Simulation summary

amorphous InGaZnO4 with a low mass density of 5.53 g cm⁻³, Ga atom (bonded to 4 O; 3.77 Å from the defect) at an O vacancy (charge +2; the missing O was bonded to 1 In, 1 Ga and 2 Zn; nearest metals Ga at 2.4 Å, In at 2.5 Å, Zn at 2.5 Å, Zn at 2.8 Å and Ga at 3.2 Å) by HSE06 on r²SCAN geometries (remark: such values missed their lab check; a learned potential made the glass) -> ⁷¹Ga C_Q 22.9 MHz
rutile TiO2 supercell (8 formula units) with 1 Si substituting for Ti, coherent (110) epilayer on MoO2 substrate, SG Cm, ideal rutile crystal axes (a ≤ b) by DFT (PBEsol) (remark: the same calculation in PBEsol on the r2SCAN+rVV10 structure missed its lab check; for one orientation of the dopants) -> ε∞ along a 5.98, clamped-ion permittivity along the b axis 5.98, c-axis electronic dielectric constant 7.65
the gas-phase dissociative ionization e⁻ + RuMe(CO) → RuMe + CO⁺ + 2 e⁻ by ωB97M-V//ωB97X-D3(BJ) (remark: not checked against measurements) -> thermochemical reaction threshold ΔE(0 K) 16.06 eV
cleavage of the Sn-O bond in Sn(OH)3-OSi(OH)3 (a model cluster for Sn silicate) by aqueous H3PO4, with 3 extra explicit water molecules and 1 M etchant, route where the new group first attaches to the metal by PBE0-D3(BJ)/SMD//B3LYP-D4 (remark: this method missed its lab check; the vibrations don't confirm a saddle; the metal has fewer neighbors than in many solids, so may react far more easily than its film; the metal may hold too few waters; ωB97M-V's barriers on metals are below measured ones; forms with a further bridge, which can be much lower, were left out) -> largest free energy barrier at 25 °C measured from the reactants or any preceding minimum 48.3 kJ mol⁻¹, common logarithm of the transition-state theory (TST) rate per bond per second in 1 molar etchant at 25 °C 4.3